Calculated properties

Task: estimate the ωB97X-D3(BJ) result for the transition state of the gas-phase protolysis WBr5 + HN(CH3)2 → W(N(CH3)2)Br4 + HBr (doublet path).
Answer: magnitude of the imaginary frequency 742 cm-1, total Hirshfeld charge on the first reactant's atoms -0.13 e and net spin population on the first reactant's atoms 1.01